Calculated properties

When InO4P (Cmcm) is measured, the band gap is 3.8 eV. According to DFT (r2SCAN), InO₄P (I4̄) has a calculated largest energy gap near the Fermi level of 4.096 eV and a calculated E_gap (HOMO-LUMO) of 4.096 eV.
According to hybrid DFT (HSE06), a (112̄0) slab of AlAuC₂V₄ (P6̄m2) (5.8 Å thick layer) has an electronic density of states near the Fermi level (within about 0.2 eV) of 0.373 states/eV per atom.
At the vdW-DF2 level, the (110) surface of Hf2Nb2Zn (I4/mmm) (7.0 Å film) shows a work function of 3.95 eV.
At the hybrid DFT (HSE06) level, the (100) surface of Ag2HgGeTe4 (I-42m) (12.7 Å film) shows a calculated minimum direct band gap of 1.252 eV.
According to rVV10, Hf₂S₃TaTe₃ (Cm) has a calculated energy band gap of 0.00 eV.
According to HSE06@PBE, a (112̄0) slab of ordered In₀.₅Al₀.₅Sb (R3m) (6.7 Å thick layer) has a calculated minimum direct band gap of 0.897 eV.
At the DFT (r2SCAN) level, neutral Ta on the Mo site (site 1 of 4) in Mo₁₅Ta (Pm3̄m) (32-atom simulation cell) shows an electronic density of states near the Fermi level (within about 0.4 eV) of 0.520 states/eV per atom.
According to DFT (r2SCAN), GdO₂Rb (R3̄m) has a calculated largest energy gap near the Fermi level of 3.456 eV and a calculated E_gap (HOMO-LUMO) of 3.456 eV.
At the DFT (PBEsol) level, a (0001) slab of TiZn₃ (P6₃/mmc) (4.3 Å thick layer) shows a calculated energy band gap of 0.00 eV.
At the N12 level, a (001) slab of PdYbZn (Pnma) (11.7 Å thick layer) shows a work function of 2.55 eV.
At the r²SCAN+D3(BJ)+SOC level, substitutional Nb on the Mo site (site 3 of 3) in Mo₆W (I4/mmm) (with 16.7% niobium) shows an electronic density of states near the Fermi level (within about 0.4 eV) of 0.489 states/eV per atom.
At the DFT (PBEsol) level, a neutral vacant S site (site 4 of 8) in ordered Cd₀.₃₇₅Hg₀.₅Zn₀.₁₂₅S (Pm) (vs. pure elements, 32 atoms/cell) shows a defect formation enthalpy ΔH_f of 1.64 eV.
At the DFT (r2SCAN) level, a (110) slab of AuPSr (P2₁3) (9.3 Å thick layer) shows a valence band maximum below the vacuum level of 2.57 eV.
According to vdW-DF-C09, a neutral Si-on-Ge antisite in SiGe (Pmmn) (32-atom cell, Ge-rich) (remark: doubtful: it includes the strain energy of another functional's geometry) has a defect formation enthalpy ΔH_f of -0.10 eV.
According to mBEEF, Ba5Sr5Mg2 (C2/m) has an electronic density of states near the Fermi level (within about 0.4 eV) of 1.307 states/eV per atom.
According to WC, CSSc₄Se₂ (Cmmm) (remark: doubtful: it includes the strain energy of another functional's geometry) has a ΔE_mix vs. Cmmm Sc₄CSe₃ and Cmmm Sc₄CS₃ of 62.44 meV atom⁻¹.
According to MACE-MPA-0 (machine-learned potential), a (010) slab of CuHgO₂ (C2/m) (6.0 Å thick layer) has a surface formation energy of 0.99 J/m².
At the r²SCAN+D3(BJ)-ATM level, CVZr₂ (P6₃/mmc) shows an electronic density of states near the Fermi level (within about 0.2 eV) of 0.776 states/eV per atom, a spin polarization near E_F of -5.44 % and a maximum local spin moment of 1.902 Bohr magnetons.
At the HSE06+D3 level, a free-standing 2D crystal of HfSe₂ (R3̄m) (thickness of 4 layers) shows a valence band maximum below the vacuum level of 6.07 eV.
At the hybrid DFT (HSE06) level, TaVFe (Imma) shows a compression modulus of 254 GPa.
At the hybrid DFT (HSE06) level, a (101̄0) slab of CoW (R3̄m) (4.6 Å thick layer) shows a calculated energy band gap of 0.00 eV.
At the DFT (LDA) level, substitutional As on the Ti site in 1T-S₂Ti (P3̄m1) (1-in-9 replacement) (remark: doubtful: it includes the strain energy of another functional's geometry) shows a substitutional energy of 4.43 eV.
According to r²SCAN+D3(BJ), VOBr2I (C2/m) has a volume of 24.7 A^3/atom.
At the DFT (PBEsol) level, Cd substituting for Ga in Y5Ru2Ga (Fmmm) (1 in 4) shows a substitutional energy of 0.46 eV.
At the DFT (r2SCAN) level, substitutional Hf on the W site (site 2 of 7) in Cr₃W₁₃ (Amm2) (1-in-26 replacement) shows a unit-cell edge length a of 6.256 Å, a unit cell dimension b of 8.826 Å, a cell length c of 8.853 Å, an average distance from the impurity site to the 14 nearest atoms of 2.914 Å and a volume change per atom of 0.786 %.
According to PET-OMat-S (machine-learned potential), a (001) slab of Cu₄MnSe₄ (I4̄2m) (22.2 Å thick layer) has a surface formation energy of 0.52 J/m².
According to hybrid DFT (HSE06), the (100) surface of KBiO2 (C2/c) (12.8 Å film) has a calculated energy band gap of 3.02 eV.
At the DFT (PBEsol) level, a (101̄0) slab of AlAu₄MgZn₂ (R3̄m) (3.9 Å thick layer) shows a work function of 4.26 eV.
At the r²SCAN+rVV10 level, a neutral native Ru interstitial in RuSiY (P4/nmm) (24-atom simulation cell) shows an electronic density of states near the Fermi level (within about 0.4 eV) of 0.575 states/eV per atom.
According to hybrid DFT (HSE06), the (010) surface of Ag2PdF4 (P21/c) (8.7 Å film) has a calculated minimum direct band gap of 3.353 eV.
At the hybrid DFT (HSE06) level, the neutral H interstitial in Ga₃PdSr₃ (P1̄) (28-atom simulation cell) shows an electronic density of states near the Fermi level (within about 0.4 eV) of 0.544 states/eV per atom.
According to DFT (PBEsol), ordered AgAlS₁.₅Te₀.₅ (C2) has an enthalpy of formation of -0.62 eV/atom.